Calculated properties

compound, space group, method, remark, result
Y3AlN (yttrium aluminum nitride), "Cmcm, #63", r2SCAN, -, states at the Fermi level per eV per atom of its element (Y 4d) 0.51; states at the Fermi level per eV per atom of its element (Al 3p) 0.16; states at the Fermi level per eV per atom of its element (N 2p) 0.027
Li7SbO6, "P1, #1", r2SCAN, -, energy above hull 6 meV/atom; cohesive energy 4.21 eV/atom; density 3.52 g/cm³; formation energy with spin-orbit coupling -2.017 eV/atom
CsCu2OsCl8 (cesium copper osmium chloride), "C2/m, #12", r2SCAN+rVV10, -, site moments (Cu) 0.25 μB; site moments (Os) 1.29 μB
ordered YTe0.5Se0.125S0.375, "R-3m, #166", r2SCAN+rVV10, -, mean Bader basin volume (Y) 16.4 Å³; mean Bader basin volume (Te) 39.2 Å³; mean Bader basin volume (Se) 30.8 Å³; mean Bader basin volume (S) 27.9 Å³
Hf2FeCu, Fm-3m, r2SCAN, -, unscreened plasma energy of free electrons 4.41 eV; lowest plasmon 15.64 eV; plasmonic quality −ε1/ε2 at 633 nm 0.01; sunlight absorbed by an opaque piece 44 %; daylight through a 10 nm film 30 %; mean interband ε2 from 800 to 2500 nm 30
AuScGeS3, "Cmcm, #63", r2SCAN, -, shear modulus 29.4 GPa; Young's modulus 75.2 GPa; Poisson ratio 0.28; density 5.45 g/cm³; hydrostatic bulk modulus 52.6 GPa; universal anisotropy index 1.4
MnSiPO, "Pmc21, #26", r2SCAN, -, nearest neighbours (Si–O) 1.63 Å; nearest neighbours (Si–P) 2.24 Å; nearest neighbours (Mn–P) 2.50 Å
YBiS3 (yttrium bismuth sulfide), "P21/m, #11", r2SCAN+rVV10 shifted to the HSE06 gap, -, refractive index at 589 nm (at 13° from c) 2.77; refractive index at 589 nm (at 12° from a) 3.07; refractive index at 589 nm (along b) 3.08
PdS2O6F2, P-3, r2SCAN+rVV10, -, mean electron mass 35.00 electron masses
C11H15ClN4O, P-1, r2SCAN+rVV10, -, nearest neighbours (H–N) 1.00 Å; nearest neighbours (C–H) 1.09 Å; nearest neighbours (C–O) 1.23 Å; nearest neighbours (C–N) 1.31 Å; nearest neighbours (C–C) 1.40 Å; nearest neighbours (C–Cl) 1.75 Å
CsBiZnTe3, Cmcm, r2SCAN+rVV10, -, "electrons per atom (filled shells, Cs 5p) 6.0; band centre from the valence band top (filled shells, Cs 5p) -8.40 eV; electrons per atom (filled shells, Bi 6s) 2.0; band centre from the valence band top (filled shells, Bi 6s) -10.50 eV; electrons per atom (filled shells, Bi 6p) 2.5; electrons per atom (filled shells, Zn 3d) 10"
CaZn2F6 (calcium zinc fluoride), "C2/m, #12", r2SCAN, -, bulk over shear modulus 2.72; longitudinal sound speed 5.11 km/s; transverse sound speed 2.54 km/s; mean sound speed 2.85 km/s; Debye temperature 356 K; minimum lattice thermal conductivity 1.0 W/(m K)
Ti6Mn5Pt, Immm, r2SCAN, -, volume 13.8 Å³ per atom
In2SnSe (indium tin selenide), "I-42d, #122", GW (G₀W₀@HSE06), -, calculated band gap 0.12 eV
Y2O3 (yttrium oxide), "R-3c, #167", r2SCAN, -, "electrons per atom (filled shells, Y 4d) 1.2; band centre from the valence band top (filled shells, Y 4d) -1.81 eV; electrons per atom (filled shells, O 2p) 4.9; band centre from the valence band top (filled shells, O 2p) -1.22 eV"
RbTmSnCl6, P312, r2SCAN+rVV10, 4f levels left out, energy above hull 46 meV/atom; density 3.29 g/cm³; formation energy with spin-orbit coupling -2.110 eV/atom